{"compound": "La3CoSn", "space_group": "#221", "system": "biaxially strained by -0.8% in the (111) plane", "method": "SevenNet-l3i5 (machine-learned potential)", "lowest optical phonon at the zone centre (negative if imaginary) [cm⁻¹]": 36.55}
{"compound": "ZrNbAl", "space_group": "#139", "method": "PBEsol", "volume [Å³ per atom]": 19.0}